## o-HfO₂ [Pca2₁, orthorhombic], nearest-neighbor Y_Hf–Vac_O pair, charge 0, spin 1/2, on the O site with 3 Hf at a mean 2.10 Å, about C1 symmetry, nucleus: O with 3 Hf at 2.07 to 2.16 Å and 1 Y at 3.01 Å, 4.76 Å from the atom with the most spin
PBEsol on HSE06 geometries results
remark: the electron may be partly the host's own; the sign means little, as η is near 1
electric quadrupole interaction constant eQV_zz/h of O-17: 1.14 MHz